Computed values

Task: estimate the r2SCAN+rVV10 result for a surface Ni atom (bonded to 6 Al and 3 Ni, and to C of the adsorbate; level with the adsorbate-free surface's top heavy atom; one of 2 alike) beside intact adsorbed CF on clean NiAl(110) slab (1.08 nm⁻² coverage) (remark: at best metastable, as a reacted form is lower).
Answer: shortest bond length Ni-Al 2.41 Å, longest bond length Ni-Al 2.63 Å, shortest bond length Ni-Ni 2.66 Å, longest bond length Ni-Ni 2.90 Å and bond length Ni-C (to the adsorbate) 1.90 Å